Calculated properties

WC predicts that the (001) face of low cristobalite (SiO₂) (film thickness 8.8 Å) has a calculated energy gap of 3.73 eV. When bulk SiO2 (phase not stated) is measured, the band gap is 9.0 eV (indirect).

DFT (LDA) predicts that the (11-20) surface of PbSnSSe in R3m (8.5 Å film) has a calculated energy gap of 0.97 eV.

HSEsol gives the (111) face of Ge (10.0-Å-thick slab passivated with hydrogen) a calculated energy gap of 0.96 eV.

PBE0@PBE predicts that the (010) face of monoclinic Ga₂AlP₂As in Cm, no. 8 (film thickness 3.9 Å) has a calculated energy gap of 3.31 eV.

PBE0@PBE predicts that the (101̄0) face of trigonal SnO₂ in P3₁21, no. 152 (film thickness 10.6 Å) has a calculated energy gap of 3.57 eV. Experiment gives bulk SnO2 (phase not stated) a band gap of 3.6 eV (bulk, approximate).

HSE06@PBE gives orthorhombic MgCd₃O₄ in Amm2, no. 38 a calculated energy gap of 1.63 eV.

HSE06@PBE predicts that the (110) surface of zinc-blende GaN in F-43m (11.3 Å film) has a calculated energy gap of 2.80 eV. Measurements on bulk GaN (zincblende, F-43m) find a band gap of 3.24 eV (300 K, direct).

HSE06@PBE predicts that the (112̄0) face of trigonal LaBiS₃ in P3m1, no. 156 (film thickness 9.2 Å) has a calculated energy gap of 2.74 eV.

r2SCANh predicts that rhombohedral ZnSnO₃ in R32, no. 155 has a calculated energy gap of 2.40 eV. When ZnSnO3 (phase not stated) is measured, the band gap is 3.5 eV (1e+20 carriers per cm³).

DFT (r2SCAN) gives the (111) face of cubic Cs₂SeBr₆ in Fm3̄m, no. 225 (film thickness 12.3 Å) a calculated energy gap of 2.28 eV.

r2SCANh predicts that Zn4S3Se in Amm2 has a calculated energy gap of 2.82 eV.

r2SCANh predicts that SnGeSi4O12 in C2 has a calculated energy gap of 5.23 eV.

PBE+D3(BJ) predicts that a sheet of TiMoSe4 in Pmma (1 layer) has a calculated energy gap of 0.00 eV.

DFT-PBEsol gives the (112̄0) face of hexagonal LuThAl₆ in P6̄m2, no. 187 (film thickness 9.4 Å) a calculated energy gap of 0.00 eV.

DFT-PBEsol gives the (110) face of tetragonal RuNiAl₂ in P4/mmm, no. 123 (film thickness 10.5 Å) a calculated energy gap of 0.00 eV.

DFT-PBE predicts that the (010) face of monoclinic GeSiC in C2/m, no. 12 (film thickness 6.9 Å) has a calculated energy gap of 0.00 eV.